Computed values

MgTiF6 (space group Fm-3m); DFT (r2SCAN) (remark: doubtful); electron effective mass m* 6.21 mₑ
K4Pt2Te3Se (space group Cm), -0.8% biaxial strain in the (100) plane; DFT (PBEsol) (remark: doubtful); electron effective mass m* 0.39 mₑ
C2I4O2Pt2 (space group C2/c), +0.8% biaxial strain in the (010) plane; rev-vdW-DF2 (remark: doubtful); electron effective mass m* 2.22 mₑ
Pb4SnS4Te (space group I4mm); DFT (r2SCAN); electron effective mass m* 0.22 mₑ
KBaAs (space group F-43m); hybrid DFT (HSE06); electron effective mass m* 0.24 mₑ
MgCu2TiTe4 (space group I-42m); DFT (PBEsol) (remark: doubtful); electron effective mass m* 0.57 mₑ
C2H2N6O4 (space group P2_1/c); PBEsol+D3(BJ) (remark: doubtful); electron effective mass m* 9.27 mₑ
NaBaOH (space group P4/nmm); DFT (r2SCAN); electron effective mass m* 0.54 mₑ
K2NiF4-type Ca2SiO4 (space group I4/mmm), at 4 GPa; DFT-LDA; electron effective mass m* 0.57 mₑ
MgTa2O6 (space group P42/mnm); hybrid DFT (HSE06); electron effective mass m* 1.48 mₑ
LaKSeTe (space group R3m); WC; electron effective mass m* 0.63 mₑ
ZnBH5 (space group C2/c); hybrid DFT (HSE06); electron effective mass m* 0.53 mₑ
LuAgMo2O8 (space group P-3m1), at 20 GPa; r²SCAN+SOC; electron effective mass m* 1.40 mₑ
Pb3Cd2S5 (space group I4/mmm), -1.5% biaxial strain in the (100) plane; HISS+SOC; electron effective mass m* 0.22 mₑ
ScAuP2Se6 (space group P-31c); rev-vdW-DF2; electron effective mass m* 0.23 mₑ
PbMgSeTe (space group Pmn21); WC; electron effective mass m* 0.26 mₑ